Computed values

Formula & Symmetry & Case & Functional & Remark & Result \\
\hline
orthorhombic Zr$_{2}$CSi(100) & Pmn2$_{1}$ & 9.6 Å film & PBEsol & - & DOS within ~0.2 eV of E$_{F}$ 0.367 states/eV per atom \\
rhombohedral RuCuZn$_{2}$ & R$\bar{3}$m & - & r2SCAN & - & enthalpy of formation 0.00 eV/atom \\
tetragonal Sc$_{4}$PdIn$_{3}$ & P4/mmm & W substituting for Sc (12-fold site), 12.5% W & HISS & - & DOS within ~0.4 eV of E$_{F}$ 0.489 states/eV per atom \\
tetragonal Sc$_{4}$ZrZn(110) & P4/mmm & 9.1 Å film & HISS & doubtful: it includes the strain energy of another functional's geometry & E$_{surf}$ 1.28 J m-2 \\
trigonal MgZn$_{3}$S$_{2}$Se$_{2}$ & P3m1 & Ga substituting for Zn (site 4 of 6), 1 in 18 & r2SCAN & - & lattice parameter a 3.971 Å; cell length c 25.90 Å; mean distance between the dopant and its 4 nearest neighbours 2.470 Å; ΔV$_{atom}$/V$_{atom}$ 0.861 % \\
Ni6In2C & P4/mmm & - & r2SCAN+rVV10 & - & DOS within ~0.4 eV of E$_{F}$ 0.621 states/eV per atom \\
tetragonal ZrNbSi$_{2}$As$_{2}$ & P4mm & Hf substituting for Zr, 1 in 4 & HSE06 & - & DOS within ~0.4 eV of E$_{F}$ 0.218 states/eV per atom \\
cubic Zr$_{6}$PtPd & Pm$\bar{3}$ & neutral Pd-on-Zr antisite defect, 32-atom cell, from the pure elements & HSE06 & doubtful: it includes the strain energy of another functional's geometry & formation energy E$_{f}$ -1.05 eV \\
trigonal GeSeTe & P3m1 & 2D form, 4 layers & r2SCAN+rVV10 & doubtful & WF 5.34 eV \\
trigonal MgZn$_{7}$S$_{4}$Se$_{4}$ & P3m1 & - & DD-r2SCANH & - & calculated max. energy gap near E$_{F}$ 3.233 eV; calculated ε(lowest unoccupied) − ε(highest occupied) 3.233 eV \\
rhombohedral LaIrNi$_{2}$(11$\bar{2}$0) & R3m & 8.4 Å film & rMS-RPBEl & - & WF 3.47 eV \\
orthorhombic RbBa$_{2}$TaO$_{5}$ & Immm & - & PBEsol & - & polycrystalline shear modulus in the Voigt-Reuss-Hill approximation 35.95 GPa; Young's modulus (Voigt–Reuss–Hill average) 95.25 GPa; Poisson's ratio from the Hill-averaged bulk and shear moduli 0.325; polycrystalline longitudinal elastic wave velocity v$_{l}$ 4.593 km s⁻¹; isotropic aggregate V$_{S}$ 2.341 km s⁻¹ \\